monoclinic HfO2 (P21/c), Co_Hf, total spin moment of 5 μB in the 0 charge state and 4 μB in the -1 charge state by DD-r²SCAN (remark: the same atoms are lower as another defect; the host also self-traps holes; such values missed their lab check) => vertical photoionization energy for hole emission from charge state 0 2.72 eV